{"formula": "ytterbium phosphide YbP₅", "sg": "#4", "xc": "r2SCAN", "average volume of ytterbium atoms by Bader partitioning [Å³]": 15.7, "average volume of phosphorus atoms by Bader partitioning [Å³]": 20.9}